| compound | symmetry | system | theory | result |
|---|---|---|---|---|
| HfCo2Au | P4/mmm | - | rSCAN | net magnetization 0.2 Bohr magnetons per atom |
| ordered Sc₀.₅In₀.₅N | P4/nmm | (001) plane strained biaxially by +1.5%, remaining dimensions unchanged | HSE06 hybrid DFT | theoretical energy gap 1.6 eV |
| ordered Al₀.₅Ga₀.₅N | R3m | under biaxial strain of -0.8% in the (0001) plane | DFT-LDA | average volume per atom 11 Å³ per atom |
| boron nitride (BN) | Fmm2 | sheared by +2.25% between the [001] and [100] axes | r²SCAN+rVV10 | mean distance to the closest neighbouring atom 1.435 Å; min. N–1NN distance 1.435 Å; first-shell N bond distance (max.) 1.452 Å |